Calculated properties

1. Ti2Fe (I4/mcm): DFT (PBEsol) stiffness matrix element C33 270.2 GPa, stiffness matrix element C44 23.11 GPa, polycrystalline Poisson's ratio ν (Hill average) 0.430
2. Cs2HfI6 (Fm-3m): HSE06 hybrid DFT calculated direct band gap 3.131 eV
3. Na (Im-3m): r2SCAN meta-GGA electron-phonon coupling strength λ 0.163, electronic MFP λ_e (T = 300 K) 47.54 nm [lab value: electron–phonon coupling constant = 0.16 (recommended thermodynamic lambda)]
4. rutile SnO2, relaxed from the Pnnm structure: DFT (PBEsol) compression modulus 191 GPa [lab value: bulk modulus = 212.3 GPa (cassiterite (rutile structure), 298 K, adiabatic)]